Simulation summary

* aluminum arsenide (AlAs) (F-43m, no. 216), lattice Al atom given an initial recoil energy, individual trajectory, 144-atom cell, T = 0 K, struck atom bound to 4 As atoms and given 24.8 eV of kinetic energy, directed about 3° from [100] and 53° from the direction of a bonding partner, As atom 4.3 Å forward along the recoil axis at a lateral offset of 1.8 Å: r²SCAN molecular dynamics potential energy relative to the perfect crystal at 405.93 fs 12.54 eV, potential energy relative to the perfect crystal at 610.46 fs 10.83 eV, potential energy relative to the perfect crystal at 912.38 fs 9.56 eV
* aluminum fluoride (AlF3), lattice Al atom given an initial recoil energy, α-AlF3 structure, struck atom bonded to 6 F, 176-atom cell, T = 0 K, recoil along [-0.73 1 -0.27 0.68] (four-index hexagonal axes), 43° off the nearest bond vector, passing 0.8 Å from the F atom 3.6 Å ahead, one 29.7 eV recoil run: HSE06 on r²SCAN geometries (remark: not checked against measurements) excess potential energy ΔE_pot over the pristine lattice at the trajectory's highest-energy snapshot 21.40 eV
* boron nitride (BN) (F-43m, no. 216), lattice B atom given an initial recoil energy, 184-atom simulation box at 0 K, individual trajectory at recoil energy 74 eV, 4 bonded N neighbours, impulse along [0.34 0.92 -1] at 49° to the direction towards one of them, B atom 2.5 Å forward along the recoil axis and 0.6 Å off it: PBEsol on r²SCAN geometries (remark: not checked against measurements) excess potential energy ΔE_pot over the pristine lattice at the trajectory's highest-energy snapshot 53.43 eV
* disilicon dinitride oxide (Si2N2O), lattice Si atom given an initial recoil energy, sinoite structure, c < b < a, PKA with 3 N and 1 O nearest neighbours, 200 atoms at 0 K, launch direction about 3° from a bond, pointing toward that neighbour, 3° from the closest bond, 97° from c, closest pass 0.1 Å to the O atom 1.6 Å ahead, a single trajectory at a recoil energy of 32.6 eV: HSE06 on r²SCAN geometries (remark: not checked against measurements) excess potential energy ΔE_pot over the pristine lattice at the trajectory's highest-energy snapshot 25.67 eV
* WSe2, recoiling Se atom, 2H polytype, bonded to 3 W, 150-atom cell at 0 K, at r2SCAN+rVV10's lattice, kicked along [0.7 0.3 -1 0.48], 31° from pointing at a bonded neighbour, on a line that passes 0.9 Å from the Se atom 4.6 Å ahead, one trajectory after a recoil of 67.5 eV: PBEsol on r²SCAN geometries (remark: not checked against measurements) excess potential energy ΔE_pot over the pristine lattice at the trajectory's highest-energy snapshot 47.69 eV
* gallium phosphide (GaP) (F-43m, no. 216), lattice P atom given an initial recoil energy, E_PKA = 39.1 eV, one run, T = 0 K, 144 atoms, CN = 4 (Ga), initial velocity along [0.32 -0.48 1], 26° off the PKA→bonded neighbor vector, impact parameter b = 1.0 Å to Ga 2.1 Å ahead: r²SCAN (remark: not checked against measurements; may be off, as a trajectory didn't conserve energy well) excess potential energy ΔE_pot over the pristine lattice at the trajectory's highest-energy snapshot 28.02 eV
* aluminum antimonide (AlSb) (F-43m, no. 216), lattice Sb atom given an initial recoil energy, E_PKA = 14.3 eV, one run, T = 0 K, 144 atoms, CN = 4 (Al), initial velocity along [0.17 -1 0.01], 48° off the PKA→bonded neighbor vector, impact parameter b = 1.8 Å to Al 4.8 Å ahead: HSE06 on r²SCAN geometries (remark: not checked against measurements) excess potential energy ΔE_pot over the pristine lattice at the trajectory's highest-energy snapshot 11.57 eV